{"formula": "yttrium scandate", "sg": "No. 161", "xc": "HSE06", "calculated least direct gap [eV]": 6.27}